DFT results

clean tungsten (110) surface, reaction Hf(NMe2)4 → C8H23HfN4* + H* (by C-H scission; Hf(NMe2)4 = tetrakis(dimethylamido)hafnium) at a full inhibitor layer of butylsilane (bound by SiH3(nBu) → SiC4H11* + ½ H2; 4.7 per nm²), supercell area 1.48 nm², p$_{gas}$ = 10 Pa by transition-state theory on r²SCAN+rVV10 (remark: not checked against measurements; a product has no bond to the surface, and might desorb; assumes that the H is carried off; with estimated vibrations) -> log10 of the net turnover frequency in s⁻¹ at 150 °C, neglecting competing reactions -29.6, log10 of the net turnover frequency in s⁻¹ at 250 °C, neglecting competing reactions -25.2, log10 of the net turnover frequency in s⁻¹ at 350 °C, neglecting competing reactions -22.2
amorphous SiO2 with 4.1 OH per nm², reaction O-[C3H9Si]* + Cu(dmap)2 → O-Cu(dmap)* + [C3H9Si]dmap (Cu(dmap)2 = bis(1-dimethylamino-2-propoxo)copper) at a full inhibitor layer of (dimethylamino)trimethylsilane (bound by SiMe3(NMe2) + H* → SiC3H9* + C2H7N; 2.8 per nm²), less one molecule per cell,, 1.45 nm² cell, gas at 10 Pa by transition-state theory on rev-vdW-DF2//r²SCAN+rVV10 (remark: not checked against measurements; an unconfirmed saddle; one patch of a glass that a learned potential made; the slab has a lower form; with estimated vibrations) -> log10 of the net turnover frequency in s⁻¹ at 150 °C, neglecting competing reactions -19.6, log10 of the net turnover frequency in s⁻¹ at 250 °C, neglecting competing reactions -16.5, log10 of the net turnover frequency in s⁻¹ at 350 °C, neglecting competing reactions -14.4
clean TiSi$_2$(001) with the C54 structure, reaction C2H3O2* + H2O → AcOH + OH* at a full inhibitor layer of acetic acid (bound by AcOH → C2H3O2* + H*; 3.2 per nm²), supercell area 1.57 nm², p$_{gas}$ = 10 Pa by transition-state theory on rev-vdW-DF2//r²SCAN+rVV10 (remark: r2SCAN+rVV10 missed its lab check on layers' densities and losses; includes a rearrangement of the surface; the loss may only thin the layer; the slab has a lower form) -> log10 of the net turnover frequency in s⁻¹ at 150 °C, neglecting competing reactions -6.5, log10 of the net turnover frequency in s⁻¹ at 250 °C, neglecting competing reactions -4.3, log10 of the net turnover frequency in s⁻¹ at 350 °C, neglecting competing reactions -2.7, log10 of the net turnover frequency in s⁻¹ at 450 °C, neglecting competing reactions -1.6
NH-terminated TiN(111) (a full NH monolayer on the sites of the next N layer), reaction N-H* + RuCp2 → N-Ru(C5H5)* + CpH (RuCp2 = bis(cyclopentadienyl)ruthenium), supercell area 0.93 nm², p$_{gas}$ = 10 Pa by transition-state theory on r²SCAN+rVV10 (remark: this method missed its lab check on sticking probabilities) -> log10 of the net turnover frequency in s⁻¹ at 150 °C, neglecting competing reactions -28.1, log10 of the net turnover frequency in s⁻¹ at 250 °C, neglecting competing reactions -22.6, log10 of the net turnover frequency in s⁻¹ at 350 °C, neglecting competing reactions -18.7, log10 of the net turnover frequency in s⁻¹ at 450 °C, neglecting competing reactions -16.0
clean copper (111) surface, reaction Ru(EtCp)2 → C14H17Ru* + H* (by C-H scission; Ru(EtCp)2 = bis(ethylcyclopentadienyl)ruthenium) at a full inhibitor layer of 1-hexene (bound by BuCHCH2 → C6H11* + ½ H2; 2.7 per nm²), supercell area 1.48 nm², p$_{gas}$ = 10 Pa by transition-state theory on r²SCAN+rVV10 (remark: not checked against measurements; an unconfirmed saddle; assumes that the H is carried off; with estimated vibrations) -> log10 of the net turnover frequency in s⁻¹ at 150 °C, neglecting competing reactions -7.3, log10 of the net turnover frequency in s⁻¹ at 250 °C, neglecting competing reactions -6.0, log10 of the net turnover frequency in s⁻¹ at 350 °C, neglecting competing reactions -5.1
amorphous HfO$_2$ with 6.7 OH/nm², reaction O-H* + CoCp2 → O-Co(C5H5)* + CpH (CoCp2 = bis(cyclopentadienyl)cobalt), supercell area 1.19 nm², p$_{gas}$ = 10 Pa by transition-state theory on optB88-vdW//r²SCAN+rVV10 (remark: r2SCAN+rVV10 missed its lab check on sticking probabilities; a spin crossing wasn't calculated; its electronic state is in doubt; one patch of a glass that a learned potential made) -> log10 of the net turnover frequency in s⁻¹ at 150 °C, neglecting competing reactions -5.0, log10 of the net turnover frequency in s⁻¹ at 250 °C, neglecting competing reactions -4.0, log10 of the net turnover frequency in s⁻¹ at 350 °C, neglecting competing reactions -3.4, log10 of the net turnover frequency in s⁻¹ at 450 °C, neglecting competing reactions -3.0
clean molybdenum (110) surface, reaction C3H7Si* → C3H7* + Si* at a full inhibitor layer of trichloro(propyl)silane (bound by Si(nPr)Cl3 → SiC3H7* + 3 Cl*; 2.0 per nm²), 1.54 nm² surface unit cell by transition-state theory on optB88-vdW//r²SCAN+rVV10 (remark: r2SCAN+rVV10 missed its lab check on layers' densities and losses; other bonds change too; the product can fall back, so it assumes a further step that takes 1 s; the products may lie far above their lowest places; with estimated vibrations) -> log10 of the net turnover frequency in s⁻¹ at 150 °C, neglecting competing reactions -15.3, log10 of the net turnover frequency in s⁻¹ at 250 °C, neglecting competing reactions -12.4, log10 of the net turnover frequency in s⁻¹ at 350 °C, neglecting competing reactions -10.4, log10 of the net turnover frequency in s⁻¹ at 450 °C, neglecting competing reactions -9.0
amorphous Si$_3$N$_4$ with 4.3 NH$_2$ and 4.3 NH per 100 Å² of surface, reaction N-H* + MoCp2H2 → N-MoH(C5H5)2* + H2 (MoCp2H2 = bis(cyclopentadienyl)dihydridomolybdenum) at a full inhibitor layer of acetic acid (bound by AcOH + NH2* → C2H3O2* + NH3; 4.3 per nm²), less one molecule per cell,, supercell area 1.16 nm², p$_{gas}$ = 10 Pa by transition-state theory on ωB97M-V//r²SCAN+rVV10 (remark: not checked against measurements; a structure isn't fully relaxed; from a constrained structure, not a true saddle; its edge-sharing tetrahedra may be unusually reactive; one patch of a glass that a learned potential made; the slab has a lower form; with estimated vibrations) -> log10 of the net turnover frequency in s⁻¹ at 150 °C, neglecting competing reactions -32.7, log10 of the net turnover frequency in s⁻¹ at 250 °C, neglecting competing reactions -26.8, log10 of the net turnover frequency in s⁻¹ at 350 °C, neglecting competing reactions -22.7